A surface Hf atom (bonded to 4 O and 2 F, and to N of the adsorbate; 1.0 Å below the adsorbate-free surface's top heavy atom) beside intact adsorbed NH3 on fluorinated monoclinic HfO2(001), with 7.6 bridging F per nm² (coverage 0.95 per nm²) was studied in r2SCAN+rVV10 (remark: one of several forms of this termination; the surface is metastable, as it has a lower form), where its shortest bond length Hf-O equals 1.94 Å, its longest bond length Hf-O equals 2.25 Å, its shortest bond length Hf-F equals 2.11 Å, its longest bond length Hf-F equals 2.18 Å and its bond length Hf-N (to the adsorbate) equals 2.33 Å.